When a neutral Te vacancy in monoclinic MnTe2S6 (C2/m, No. 12) (27-atom supercell, elemental reference states) is calculated with PET-OMat-S (machine-learned potential) (remark: doubtful: it includes the strain energy of another functional's geometry), the ΔE_f is 1.73 eV.
When a neutral Cr antisite on the Te site in tetragonal NiCr2Te4 (I4_1/amd, No. 141) (28-atom supercell, elemental reference states) is calculated with PBEsol, the ΔE_f is 4.52 eV.
When a neutral Mg antisite on the Ru site in hexagonal Mg2RuSn (P6_3/mmc, No. 194) (32-atom supercell, elemental reference states) is calculated with r2SCAN+rVV10, the ΔE_f is 0.72 eV.
When a neutral Al antisite on the Fe site (13-fold site) in hexagonal Fe6Al2B (P-62m, No. 189) (27-atom supercell, elemental reference states) is calculated with MACE-MPA-0 (machine-learned potential), the ΔE_f is 0.01 eV.
When neutral interstitial Te in orthorhombic Sr3PbTe4 (Pmmm, No. 47) (32-atom supercell, elemental reference states) is calculated with PBEsol, the ΔE_f is 2.21 eV.
When a neutral interstitial N atom in monoclinic La2PtGa (P2_1/m, No. 11) (32-atom supercell, elemental reference states) is calculated with SG4 (remark: doubtful: it includes the strain energy of another functional's geometry), the ΔE_f is -1.52 eV.
When a neutral Ni-on-Ag antisite in NiAgS4 (P2/c) (24-atom cell, from the pure elements) is calculated with BEEF-vdW (remark: doubtful: it includes the strain energy of another functional's geometry), the ΔE_f is -0.17 eV.
We ran vdW-DF-cx on a neutral Mo vacancy (site 1 of 2) in TaWMo2S8 (Pm) (24-atom cell, from the pure elements) (remark: doubtful: it includes the strain energy of another functional's geometry) and found that its ΔE_f is 6.36 eV.
We ran HSE06 on a neutral interstitial H atom in tetragonal HfPdCu (P4/nmm, No. 129) (24-atom supercell, elemental reference states) (remark: doubtful: it includes the strain energy of another functional's geometry) and found that its ΔE_f is 0.23 eV.
When a neutral Ge antisite on the Fe site in rhombohedral YFeGe2 (R-3m, No. 166) (32-atom supercell, elemental reference states) is calculated with r²SCAN (remark: not the ground state), the ΔE_f is 1.31 eV.
We ran PET-OMAD-S (machine-learned potential) on a neutral C vacancy (next to 6 Hf) in cubic Hf3VC4 (Pm-3m, No. 221) (32-atom supercell, elemental reference states) and found that its ΔE_f is 1.86 eV.
When a neutral La vacancy (17-fold site) in orthorhombic La2RhPtZn4 (Amm2, No. 38) (32-atom supercell, elemental reference states) is calculated with HSE06 (remark: doubtful: it includes the strain energy of another functional's geometry), the ΔE_f is 3.58 eV.
We ran r²SCAN on a neutral Ta antisite on the Pd site in orthorhombic Ta2Pd (Fmmm, No. 69) (Ta-rich environment, 27 atoms per supercell) and found that its ΔE_f is 1.03 eV.
When a neutral Ba vacancy (next to 5 Ag and 2 Cu) in orthorhombic Ba4Ag3Cu (Pmm2, No. 25) (32-atom supercell, elemental reference states) is calculated with vdW-DF2 (remark: doubtful: it includes the strain energy of another functional's geometry), the ΔE_f is 1.13 eV.
We ran vdW-DF3-opt1 on a neutral Ca vacancy in CaGeN (P4/nmm) (24-atom cell, from the pure elements) (remark: doubtful: it includes the strain energy of another functional's geometry) and found that its ΔE_f is 4.09 eV.
When neutral interstitial P in triclinic SbP (P-1, No. 2) (Sb-rich environment, 36 atoms per supercell) is calculated with SevenNet-l3i5 (machine-learned potential) (remark: doubtful: it includes the strain energy of another functional's geometry), the ΔE_f is 0.24 eV.
We ran HSE06 on neutral interstitial P in orthorhombic In2GaP3 (Pmn2_1, No. 31) (24-atom supercell, elemental reference states) (remark: doubtful: it includes the strain energy of another functional's geometry) and found that its ΔE_f is 3.45 eV.
We ran LDA on a neutral Nb vacancy in rhombohedral Cu3NbS3Se (R3m, No. 160) (32-atom supercell, elemental reference states) (remark: doubtful: it includes the strain energy of another functional's geometry) and found that its ΔE_f is 6.38 eV.
When a neutral Br vacancy in trigonal Ag2RhBr6 (P-31m, No. 162) (27-atom supercell, elemental reference states) is calculated with rVV10, the ΔE_f is 1.68 eV.
We ran vdW-DF2 on a neutral In antisite on the Al site (next to 2 As and 2 Sb) in monoclinic In2AlAsSb2 (Pm, No. 6) (24-atom supercell, elemental reference states) (remark: doubtful: it includes the strain energy of another functional's geometry) and found that its ΔE_f is 0.94 eV.
We ran LDA on a neutral C interstitial in Ti2ZnAl (P4/mmm) (32-atom cell, from the pure elements) (remark: doubtful: it includes the strain energy of another functional's geometry) and found that its ΔE_f is -0.84 eV.
When a neutral Hf antisite on the Ti site in trigonal Hf2TiC3 (P-3m1, No. 164) (48-atom supercell, elemental reference states) is calculated with BEEF-vdW (remark: doubtful: it includes the strain energy of another functional's geometry), the ΔE_f is -0.27 eV.
When a neutral Mn vacancy in orthorhombic MgMnHfSe4 (Imma, No. 74) (28-atom supercell, elemental reference states) is calculated with PET-OMat-S (machine-learned potential), the ΔE_f is 1.02 eV.
We ran LDA on a neutral Zr vacancy in trigonal Hf2Zr2NbS10 (P-3m1, No. 164) (45-atom supercell, elemental reference states) (remark: doubtful: it includes the strain energy of another functional's geometry) and found that its ΔE_f is 7.44 eV.
When a neutral Nb vacancy (site 1 of 2) in trigonal Nb2TiSiC4 (P3m1, No. 156) (32-atom supercell, elemental reference states) is calculated with HSE06 (remark: doubtful: it includes the strain energy of another functional's geometry), the ΔE_f is 4.10 eV.
When a neutral P vacancy (site 6 of 6) in trigonal GaB2P3 (P3m1, No. 156) (48-atom supercell, elemental reference states) is calculated with r²SCAN, the ΔE_f is 4.65 eV.
When a neutral In antisite on the Nb site (site 2 of 4) in cubic Nb15In (Pm-3m, No. 221) (In-rich environment, 32 atoms per supercell) is calculated with optB88-vdW (remark: doubtful: it includes the strain energy of another functional's geometry), the ΔE_f is 0.12 eV.
When a neutral Si-on-Ni antisite in SrNi2Si2N (I4/mmm) (30-atom cell, from the pure elements) is calculated with LDA (remark: doubtful: it includes the strain energy of another functional's geometry), the ΔE_f is 1.05 eV.
When a neutral La interstitial in La2Te5 (Cmcm) (28-atom cell, La-rich) is calculated with r2SCAN+SOC (remark: doubtful: it includes the strain energy of another functional's geometry), the ΔE_f is 1.97 eV.
We ran OFR2 on a neutral N antisite on the C site (site 1 of 2) in orthorhombic Zr5C4N (Immm, No. 71) (30-atom supercell, elemental reference states) (remark: doubtful: it includes the strain energy of another functional's geometry) and found that its ΔE_f is -1.98 eV.
We ran PBEsol on a neutral O vacancy (next to 1 Sn and 1 Ti) in trigonal Ba3Ti2SnO9 (P-3m1, No. 164) (30-atom supercell, elemental reference states) and found that its ΔE_f is 3.88 eV.
When a neutral Pt vacancy (site 1 of 3) in TaPt3S4Se4 (P3m1) (36-atom cell, from the pure elements) is calculated with PET-OMat-S (machine-learned potential) (remark: doubtful: it includes the strain energy of another functional's geometry), the ΔE_f is 3.53 eV.